DFT results

At the r²SCAN+rVV10 level, the reaction La-O + NH3 → La-NH2 + H-O of one molecule with one La-O bond in amorphous LaAlO3 (at one 2.59 Å bond picked as typical, with the attacked La bonded to 7 O, and the leaving O to 1 Al and 3 La at angles of 92°, 99° and 102° to the bond, in the product) (remark: a learned potential made the glass; other bonds change too) shows a net charge on the attacked La by Bader partitioning of 2.16 e, a Bader charge q(O) of the leaving atom of -1.48 e, a Bader charge on the N atom of the molecule of -1.50 e and a partial charge (Bader) on the transferred H of 0.64 e.